Simulation summary

optB88-vdW//rev-vdW-DF2 predicts that the elementary step HI_ad → H_ad + I_ad on the Ru(0001) surface in the presence of 2.9 coadsorbed PF3 per nm² (simulation cell of 1.02 nm² in the surface plane) (remark: the same calculation in rev-vdW-DF2 missed its lab check on clean surfaces' barriers; any barrier to entering the layer is left out; the saddle is mainly another motion than the bond's breaking) has a TS energy vs. gas-phase reactant of -0.95 eV.
r²SCAN+rVV10//rev-vdW-DF2 predicts that CH3OH(a) → CH3O(a) + H(a) on Ir(111) precovered with 1.9 hexafluoroacetylacetonato ligands/nm² (1.61 nm² cell, hfac: hexafluoroacetylacetonate) (remark: the same calculation in rev-vdW-DF2 missed its lab check on clean surfaces' barriers; the barrier may be too high, as the path starts above the reactants' lowest state; any barrier to entering the layer is left out) has a TS energy vs. gas-phase reactant of -0.11 eV.
r²SCAN+rVV10//rev-vdW-DF2 predicts that the dissociation of adsorbed CH3CH2OH into adsorbed CH2CH2OH and H on PF3-precovered Mo(110) (3.6 PF3 per nm²) (simulation cell of 1.12 nm² in the surface plane) (remark: the same calculation in rev-vdW-DF2 missed its lab check on clean surfaces' barriers; any barrier to entering the layer is left out) has a TS energy vs. gas-phase reactant of -0.73 eV.
rev-vdW-DF2 predicts that the reaction Rh(C2H4)2(Cp)* → Rh(cyclo[CCHCHCHCH])(C2H4)2* + H* on Rh(211) precovered with 11.2 H per nm² (simulation cell of 1.78 nm² in the surface plane) (remark: this method missed its lab check on clean surfaces' barriers) has a TS energy vs. gas-phase reactant of -1.56 eV.
RPBE//rev-vdW-DF2 gives the reaction Ru(Me-amd)2(CO)2* → Ru(Me-amd)2(CO)* + CO* on Al-terminated RuAl(100) precovered with 1.9 CH3CH(CH2)CH3 per nm² (1.61 nm² cell, Me-amd: N,N'-dimethylacetamidinate) (remark: the saddle has no imaginary mode on a rigid slab; DFT didn't follow the whole path) a TS energy vs. gas-phase reactant of 1.02 eV.
r²SCAN+rVV10//rev-vdW-DF2 predicts that bond scission in MoOCl4* giving MoCl4* + O* on Si-terminated tetragonal MoSi2(112) after adsorption of an additional 16.9 Si atoms nm⁻² (simulation cell of 1.24 nm² in the surface plane) (remark: the same calculation in rev-vdW-DF2 missed its lab check on clean surfaces' barriers; the layer has a lower arrangement that the search missed; the surface itself rearranges; counts from the reactant's rearranged layer; only an estimate, as no saddle converged) has a TS energy vs. gas-phase reactant of -3.24 eV.